DFT results

## diamond (C), substitutional ruthenium, charge +1, spin 1/2, about D2d symmetry, nucleus: C with 3 C at 1.51 to 1.52 Å and 1 Ru at 1.82 Å, 1.82 Å from the atom with the most spin, mean of 4 alike
HSE06 results
isotropic ¹³C hyperfine coupling a: -14.1 MHz
axial ¹³C hyperfine coupling b (A∥ = a + 2b): 1.35 MHz
net spin on the atom (in its Voronoi cell): 0.005 electrons
net s spin on the atom (in its PAW sphere): -0.002 electrons
net p spin on the atom (in its PAW sphere): -0.010 electrons

## second intermediate of the Si(NH2)2(OH)–NHSiH3 cluster (modelling silicon nitride) during hydrolytic cleavage of its Si–N bond in water, 2 further explicit waters, in pure water, associative path; at this point: adduct
ωB97M-V/SMD//B3LYP-D4 results
Si-N Wiberg bond order (bond to the leaving group): 0.41
intrinsic atomic orbital charge on the central Si: 1.78 e
intrinsic atomic orbital charge on the leaving N: -0.96 e

## bare bixbyite In2O3(111), reacted HF (split into F (on In) and H (on O)), coverage 0.56 per nm²
r2SCAN on r2SCAN+rVV10 geometries results
remark: other products may be lower
shift of the vacuum level by the adsorbate (relative to the adsorbate-free surface): -0.13 eV

## In-Ga-Zn oxide (amorphous, 3:2:1 metal atomic ratio), O atom (bonded to 2 Ga and 1 Zn; to 1 In, 2 Ga and 1 Zn without the defect; 3.46 Å from the defect) at interstitial H (charge -1; as a hydroxyl; nearest metals Ga at 2.5 Å, In at 2.6 Å, Zn at 2.6 Å, Zn at 3.0 Å and In at 3.1 Å)
LAK on r2SCAN geometries results
remark: such values missed their lab check; a learned potential made the glass; it may ionize in a larger cell; metals trap two of the electrons, and in HSE06 such forms are almost never as stable as charge +1; includes a lasting rearrangement of the glass
quadrupole coupling C_Q of ¹⁷O: 3.09 MHz

## H_i defect in amorphous In-Ga-Sn oxide, cation ratio In:Ga:Sn = 4:1:1, 155-atom sample no. 3, Fermi level at the conduction band minimum, against ½H2
r²SCAN results
remark: a learned potential made the glass; the activation energy is too high, to judge by measurements on In-Ga-Zn oxides; the highest saddle's energy is only estimated
lowest formation energy plus long-range migration barrier (charge +1): -0.28 eV

## gas-phase proton-transfer reaction Co(CH2CHCH2)(CO)3 + HI → CoI(CO)3 + CH3CHCH2
ωB97M-V//ωB97X-D3(BJ) results
remark: this method missed its lab check on activation energies
activation enthalpy at 298 K (from separated reactants, singlet path): 71.4 kJ/mol

## organosilica glass (SiCOH) with equimolar CH3 and Si (model composition Si22C22O33H66), reaction Si-O + H2S → Si-SH + H-O of one molecule with one Si-O bond, at one 1.63 Å bond picked for a low transition state, with the attacked Si bonded to 3 O and 1 C, and the leaving O to 2 Si at an angle of 132° to the bond, at the transition state
r2SCAN+rVV10 results
remark: the glass is a bond-switching model
Bader charge of the attacked Si: 3.01 e
Bader charge of the leaving O: -1.52 e
Bader charge of the molecule's S: -0.58 e
Bader charge of the transferred H: 0.66 e

## amorphous HfO2 on amorphous SiO2, O atom (bonded to 1 Si at 1.61 Å and 2 Hf at 2.16 to 2.22 Å; 3.9 Å from the defect's centre; 1.0 Å into the amorphous HfO2 from the interface) at an O vacancy with added H (charge -1; 1.5 Å into the amorphous HfO2 from the interface) in a stack
PBEsol ΔSCF on HSE06 geometries results
remark: atoms' shifts narrowly missed their lab check; one small model of the interface
core-level O 1s binding-energy shift (relative to the same atom without the defect): -0.17 eV
initial-state part of the O 1s shift (relative to the same atom without the defect): -0.18 eV
final-state (screening) part of the O 1s shift (relative to the same atom without the defect): 0.01 eV

## HfN (Fm-3m), freestanding 0.23-nm-thick (100)-oriented thin film, 1 atomic layer, 300 K, current along [001]
PBEsol on rescaled r2SCAN geometries results
remark: not checked against measurements; functionals differ widely on its moments
ballistic conductance per width (Fermi level shifted by -0.2 eV): 2.85 G₀/nm
ballistic conductance per width (Fermi level shifted by -0.1 eV): 3.47 G₀/nm
ballistic conductance per width (Fermi level shifted by +0.1 eV): 4.63 G₀/nm
ballistic conductance per width (Fermi level shifted by +0.2 eV): 5.05 G₀/nm

## interstitial C at the Σ7 (321)[-111] symmetric tilt grain boundary in bcc W, one C atom per 0.38 nm² of boundary, pulled along its normal at 0 K with the lateral lattice held, 60-site bicrystal 5.5 Å across at its narrowest with boundaries 13 Å apart, strain counted from the clean bicrystal's length, tension positive
r²SCAN results
remark: not fully relaxed
normal stress (at 21% strain): 21.9 GPa

## the reaction Al(C2H5)3Cl* → Al(C2H5)2Cl* + C2H5* on Al/Cu-terminated η2-CuAl(001) (axes b < c < a)
RPBE//rev-vdW-DF2 results
remark: this method puts whole depositions too far uphill
reaction energy (each species adsorbed separately): -0.70 eV

## wurtzite GaN, pair made of substitutional boron on the gallium site and beryllium in an interstitial position, charge +2, Cs symmetry, local vibrational mode: the 6th highest of 13, mostly of atoms other than the defect's B and Be, in a phonon gap
r²SCAN results
share of the mode's kinetic energy (on the defect's B): 0.02